Simulation summary

* Ru(PhEt)(chd) adsorbed on Ru(10-15) precovered with 1.2 PhEt per nm², 1.69 nm² cell, PhEt: ethylbenzene, chd: 1,3-cyclohexadiene: rev-vdW-DF2 (remark: this method missed its lab check on clean surfaces; an adsorbate's ring lies on the surface, and has nearly left its metal; a bond is so stretched that an adsorbate may be little more than its pieces; an adsorbed state may be short-lived) change in adsorption energy from the clean surface (positive if weaker) 0.22 eV
* low-density non-crystalline InGaZnO<sub>4</sub> (mass density 5.24 g/cm³), O atom (bonded to 1 In, 2 Ga and 1 Zn; 2.88 Å from the defect) at an O vacancy holding one H (charge -1; as H on metal; the missing O was bonded to 2 In and 1 Zn; nearest metals In at 1.5 Å, In at 1.8 Å, Zn at 2.1 Å, Ga at 3.3 Å and Zn at 3.5 Å): HSE06 on r2SCAN geometries (remark: such values missed their lab check; a learned potential made the glass; it may ionize in a larger cell; metals trap two of the electrons, and in HSE06 such forms are almost never as stable as charge +1) quadrupole coupling C_Q of ¹⁷O 4.25 MHz
* Ge on Ga's site with added H near the interface of Al2O3 on GaN(0001), in the GaN, 3.5 Å away from interface 1 with Al<sub>2</sub>O<sub>3</sub>, gallium face (0001): HSE06 (remark: one site in one model; shallow levels aren't counted; the passivant doesn't stay bonded at the defect; its depth differs with its charge) stable charge with the Fermi level at the VBM of GaN 2 e, stable charge with the Fermi level at the CBM of GaN 0.00 e
* amorphous gallium zinc oxide with an atomic Ga:Zn ratio of 1:5, Zn atom (with a share of the trapped electrons; neighbours O at 1.94, 2.05 and 2.06 Å; nearest metal Zn at 2.52 Å; 2.62 Å from the defect) at interstitial H (charge -1; as a hydroxyl; nearest metals Ga at 2.2 Å, Ga at 2.5 Å, Zn at 2.6 Å, Zn at 2.6 Å and Zn at 2.9 Å): r2SCAN ΔSCF (remark: not checked against measurements; a learned potential made the glass; it may ionize in a larger cell; metals trap two of the electrons, and in HSE06 such forms are almost never as stable as charge +1; without the cell's charged background, about 0.2 eV higher per unit of positive charge) core-level Zn 2p binding-energy shift (relative to its element's mean in the defect-free film) -0.14 eV
* wurtzite zinc oxide [No. 186], Zn-site Mn, neutral charge state, spin moment 5 μ<sub>B</sub>, defect density 1×10²⁰ cm⁻³: HSE06 (partly with r2SCAN force constants) + T-matrix and Boltzmann transport (remark: the same calculation in r2SCAN missed its lab check; leaves out scattering by the defect's spin or reorientation; the longest shear waves are probably too slow) mean phonon-defect scattering rate (0.5 THz) 0.0048 ns⁻¹, mean phonon-defect scattering rate (1 THz) 0.055 ns⁻¹
* monoclinic HfO2 [P21/c], Sn on Hf's site next to Zr on Hf's site, charge -1, spin 1/2, about C1 symmetry, nucleus: O with 3 Hf at 2.11 to 2.20 Å and 1 Sn at 2.36 Å, 2.36 Å from the atom with the most spin: r2SCAN on HSE06 geometries (remark: this charge is never the stable one) quadrupole coupling eQVzz/h of ¹⁷O -0.86 MHz, net spin on the atom (in its Voronoi cell) 0.059 electrons
* α-cristobalite SiO<sub>2</sub>(101) surface with 4.9 single silanol groups per nm², band of the Hf-C stretch of CH bonded to two C and Hf (mixed with the skeletal bend at CH bonded to two C and Hf; 2 modes per cell) at the reacting site after the step O-H* + HfCp2Me2 → O-Hf(C5H5)2Me* + CH4, 1.6 nm² supercell: PBEsol (remark: such values missed their lab check in r2SCAN+rVV10; the product may have lower forms; less sure, as it couples to atoms that were held) harmonic wavenumber (intensity-weighted mean) 298 cm-1
* amorphous-phase LaAlO<sub>3</sub>, one N2 molecule, min.-energy site, 1 cell, d(center–nearest atom) = 2.17 Å in pristine glass, min. contact d(N···O) = 2.69 Å: r2SCAN on r2SCAN+rVV10 geometries (remark: not checked against measurements; a learned potential made the glass; bonds of the glass change; counted from a lower form of the glass) solution energy (from the free gas, negative if bound) 0.69 eV
* aqueous-phase peracetic acid oxidation of the Si-Ge bond in a Si(GeH<sub>3</sub>)(SiH<sub>3</sub>)(OH)-GeH<sub>3</sub> cluster representing SiGe, extra explicit H2O: 3, etchant: 1 mol/L, reaction type: multistep oxidation: PBE0-D3(BJ)/SMD//B3LYP-D4 (remark: this method missed its lab check) Gibbs energy of the reactant complex relative to the separated reactants (25 °C) 15.5 kJ/mol, Gibbs energy of the first transition state relative to the separated reactants (Si-O forms and 2 H transfers, 25 °C) 73.9 kJ/mol, Gibbs energy of the intermediate relative to the separated reactants (adduct, 25 °C) 72.3 kJ/mol, Gibbs energy of the second transition state relative to the separated reactants (Ge-O forms, Si-Ge breaks and O-O breaks, 25 °C) 78.0 kJ/mol
* tantalum [No. 229], N<sub>i</sub> migration, N<sub>2</sub> atmosphere at 1 bar, treated as a dilute solid solution with no compound precipitation: r2SCAN+rVV10 + harmonic transition-state theory on rescaled r2SCAN geometries and vibrations (remark: the same calculation in r2SCAN missed its lab check on diffusivities; beyond the dilute limit, so only a formal value) log10 of the permeability in atoms/(m s) (100 °C) 38.9, log10 of the permeability in atoms/(m s) (400 °C) 29.6, log10 of the permeability in atoms/(m s) (800 °C) 25.4
* amorphous indium zinc oxide with an atomic In:Zn ratio of 1:2, O atom (bonded to 2 In and 2 Zn at 1.95 to 2.39 Å), non-defective cell, melt-quench realization 6: r2SCAN (remark: such values missed their lab check; a learned potential made the glass) quadrupole coupling C_Q of ¹⁷O 2.65 MHz, field-gradient asymmetry η 0.70
* amorphous Ga-Zn oxide (Ga:Zn = 2:1), O atom (bonded to 3 Ga and 1 Zn; 2.60 Å from the defect) at an O vacancy (charge 0; the missing O was bonded to 2 Ga and 1 Zn; nearest metals Ga at 1.5 Å, Ga at 1.5 Å, Zn at 2.3 Å, Ga at 2.9 Å and Ga at 3.3 Å): r2SCAN (remark: not checked against measurements; a learned potential made the glass; with the core hole its sign may differ) initial-state O 1s binding-energy shift (relative to its element's mean in the defect-free film) 0.36 eV, initial-state O 1s binding-energy shift (relative to the same atom without the defect) 0.11 eV
* amorphous gallium zinc oxide with an atomic Ga:Zn ratio of 1:1, Ga atom (bonded to 4 O at 1.81 to 1.88 Å) (the lower in coupling of 2 such), non-defective cell, melt-quench realization 5: r2SCAN (remark: such values missed their lab check; a learned potential made the glass) quadrupole coupling C_Q of ⁷¹Ga -9.3 MHz, field-gradient asymmetry η 0.33
* the aqueous cleavage of the Si-N bond of Si(OSiH3)2(NH2)-NHSiH3 (a cluster model of silicon oxynitride) by water (helped by NH3), 3 further explicit waters, etchant at 1 mol/L, associative path: r2SCAN-D4/SMD//B3LYP-D4 (remark: this method missed its lab check) Gibbs energy of the fourth transition state relative to the separated reactants (H transfer, 25 °C) 26.6 kJ/mol, Gibbs energy of the fourth intermediate relative to the separated reactants (adduct, 25 °C) 17.2 kJ/mol, Gibbs energy of the fifth transition state relative to the separated reactants (Si-N breaks, 25 °C) 21.9 kJ/mol, Gibbs energy of the product complex relative to the separated reactants (25 °C) -24.6 kJ/mol
* Zn<sub>4</sub>SeS<sub>3</sub> [No. 215], Zn-site Ir, atomically ordered alloy: HSE06 distance from the Ir atom to its nearest neighbour, S (charge +2) 2.25 Å, displacement of the Ir atom from the lattice site (charge +2) 0.15 Å, distance from the Ir atom to its nearest neighbour, S (charge +1) 2.30 Å, displacement of the Ir atom from the lattice site (charge +1) 0.09 Å, distance from the Ir atom to its nearest neighbour, S (charge 0) 2.36 Å, displacement of the Ir atom from the lattice site (charge 0) 0.05 Å
* MgO [Fm-3m], Pd on Mg's site, net spin 1 μB at charge -1 and 0 μB at charge -2: DD-r2SCAN mass-weighted displacement ΔQ between the charge states (-1/-2) 3.02 amu^½ Å, largest displacement of an atom between the charge states (-1/-2) 0.24 Å
* Ce_Sn-doped Zn<sub>2</sub>SnO<sub>4</sub> (P<sub>4122</sub>) at 25% site fraction, 3.1×10²¹ Ce/cm³, neutral dopants on a regular lattice, r2SCAN cell of the dopant-free crystal, SOC off: TASK on r2SCAN geometries (remark: not checked against measurements) calculated mean energy of the third-lowest impurity band in the gap (above the valence band edge) 3.10 eV, calculated bottom of the third-lowest impurity band in the gap (above the valence band edge) 3.06 eV, calculated top of the third-lowest impurity band in the gap (above the valence band edge) 3.12 eV, filling of the third-lowest impurity band in the gap 0.0 %, share on Ce of the third-lowest impurity band in the gap 93 %, share on Ce's neighbors of the third-lowest impurity band in the gap 5 %
* α-alumina, complex of Al-site Hf and a vacant Al site, charge 0, spin 1, about C1 symmetry, nucleus: O with 3 Al at 1.87 to 1.93 Å, 3.26 Å from the atom with the most spin: PBEsol on HSE06 geometries isotropic ¹⁷O hyperfine coupling a -13.5 MHz, axial ¹⁷O hyperfine coupling b (A∥ = a + 2b) -45.9 MHz, quadrupole coupling eQVzz/h of ¹⁷O -8.80 MHz, net spin on the atom (in its Voronoi cell) 0.595 electrons
* the reaction CH* → C* + H* on Ni-terminated δ-Ni2Si(100) (axes b < a < c) precovered with 13.4 Si per nm², 1.05 nm² cell: RPBE//rev-vdW-DF2 (remark: the surface itself rearranges) reverse activation barrier from the separately adsorbed products 1.43 eV
* amorphous Ga2O3, O atom (bonded to 4 Ga; 3.47 Å from the defect) at an O vacancy holding one H (charge +1; as H on metal; the missing O was bonded to 3 Ga; nearest metals Ga at 1.9 Å, Ga at 2.2 Å, Ga at 2.6 Å, Ga at 2.7 Å and Ga at 2.9 Å): r2SCAN (remark: such values missed their lab check; a learned potential made the glass) quadrupole coupling C_Q of ¹⁷O 2.41 MHz, field-gradient asymmetry η 0.55
* InAl<sub>3</sub>P<sub>4</sub> (indium aluminum phosphide) [No. 215], In-site Cr, atomically ordered alloy: r2SCAN with HSE06 band edges (remark: this method missed its lab check) highest stable charge 1 e
* an extra In atom in amorphous Ta75Si25, relaxed from the largest voids, mean over sites: PBEsol on r2SCAN geometries (remark: not checked against measurements; a learned potential made the glass) solution energy (against bulk In) 2.46 eV
* the reaction SiH2Cl2* → SiH2Cl* + Cl* on Si-terminated Mo3Si(110) precovered with 3.7 PF3 per nm², 1.35 nm² cell: r2SCAN+rVV10//rev-vdW-DF2 (remark: not checked against measurements; the layer rearranges into a higher form than its reference, and a lower one may exist; an adsorbed state may be short-lived) reaction energy (each species adsorbed separately) -0.20 eV
* MgZnO<sub>2</sub> (Pmc21) with 6.25% of the Mg sites occupied by Si (1.3×10²¹ cm⁻³), neutral dopants arranged periodically in an ordered alloy, fixed undoped r2SCAN cell, without spin-orbit interaction: HSE06 on r2SCAN geometries (remark: this method missed its lab check) optical effective mass along a (undoped host with as many electrons in rigid bands) 0.567 m_e, optical effective mass along b (undoped host with as many electrons in rigid bands) 0.584 m_e, optical effective mass along c (undoped host with as many electrons in rigid bands) 0.574 m_e
* amorphous gallium zinc oxide with an atomic Ga:Zn ratio of 1:2, Ga atom (bonded to 5 O; 3.96 Å from the defect) at an O vacancy (charge +2; the missing O was bonded to 4 Zn; nearest metals Zn at 2.2 Å, Zn at 2.6 Å, Zn at 2.8 Å, Ga at 3.1 Å and Zn at 3.3 Å): HSE06 on r2SCAN geometries (remark: such values missed their lab check; a learned potential made the glass; includes a lasting rearrangement of the glass) quadrupole coupling C_Q of ⁷¹Ga -12.5 MHz
* a-HfO<sub>2</sub> on a-InGaZn<sub>4</sub>O<sub>7</sub>, O atom (bonded to 1 Zn at 1.93 Å and 2 Hf at 2.00 to 2.16 Å; 3.5 Å from the defect's centre; 1.2 Å into the amorphous HfO2 from the interface) at an O vacancy (charge +2; 2.0 Å into the amorphous InGaZn4O7 from the interface) in a stack: r2SCAN ΔSCF on HSE06 geometries (remark: atoms' shifts narrowly missed their lab check; one small model of the interface; includes a wider rearrangement of the stack; atoms move off their sites) core-level O 1s binding-energy shift (relative to the mean line inside the amorphous HfO2 without the defect) 0.48 eV
* gas-phase insertion reaction of SiF<sub>2</sub> with ReCl<sub>5</sub> giving Re(SiClF<sub>2</sub>)Cl<sub>4</sub>: PBE0-D3(BJ)//ωB97X-D3(BJ) (remark: the same calculation in ωB97M-V missed its lab check on transition metals' reaction enthalpies; strong spin-orbit coupling is left out) reaction enthalpy at 298 K -207.2 kJ/mol
* complex of Ta(CH<sub>3</sub>O)<sub>4</sub>(CH<sub>3</sub>) with Al(CH<sub>3</sub>O)(CH<sub>3</sub>)<sub>2</sub> formed when Ta(CH<sub>3</sub>O)<sub>5</sub> and Al(CH<sub>3</sub>)<sub>3</sub> exchange ligands in the gas phase, multiplicity = 1: ωB97X-D3(BJ) entropy at 298 K and 1 bar relative to the separated reactants -207.7 J/(mol K), O-Al distance (additional bond between the two reactants) 1.83 Å, O-Al Mayer bond order (additional bond between the two reactants) 0.64, total Hirshfeld charge on the first reactant's atoms 0.16 e
* diffusion of the interstitial Cu along the Σ5 (001) twist grain boundary in rock-salt TiN: PBEsol (remark: not checked against measurements) migration barrier (along [310]) 5.28 eV, migration barrier (along [-130]) 5.28 eV, migration barrier in the easiest direction minus the bulk's 4.01 eV, migration barrier in the easiest direction minus the bulk's, plus the segregation energy -3.18 eV
* bare Rh(111) surface, C atom (in C2H6Al; bonded to 3 H and Al) of the adsorbed product of the step AlMe3 → AlMe2* + Me*, adsorbed at a surface density of 1.01 × 10¹⁴ per cm²: r2SCAN+rVV10 (remark: the product may have lower forms) bond length C-H 1.09 Å, bond length C-Al 1.95 Å, height above the adsorbate-free surface's top heavy atom 3.8 Å
* SiHCl2 adsorbed on Si-terminated CoSi2(111) precovered with 3.6 CO per nm², 1.12 nm² cell: rev-vdW-DF2 (remark: this method missed its lab check on clean surfaces) formation energy (against HCl(g), SiH4(g) and H2(g)) -2.31 eV, change in adsorption energy from the clean surface (positive if weaker) 0.32 eV
* W [Im-3m], randomly placed Mg atoms on W sites, 3.0 per 100 lattice sites: PBEsol root-mean-square displacement of the atoms from their lattice sites 0.02 Å, largest principal strain against the perfect crystal at equal volume (in any cell, uncertain by up to 2 points) 0.1 %